Computed values

Crystal & Case & Functional & Remark & Molecular adsorption energy (negative if bound) [eV] \\
\hline
a-SiO$_2$ (4.1 OH/nm²) & Mo(CO)6 adsorbed on a full inhibitor layer of trimethoxy(phenyl)silane (bound by SiPh(OMe)3 + H* → SiC8H11O2* + CH4O; 2.1 per nm²), 1.45 nm² cell & rev-vdW-DF2//r²SCAN+rVV10 & not checked against measurements; one patch of a glass that a learned potential made; the slab has a lower form & -0.53 \\